Simulation summary

PET-OMat-S (machine-learned potential) predicts that Co4NiCu5 in Cm, no. 8 (remark: without LO-TO splitting) has a highest zone-center phonon of 279 cm-1.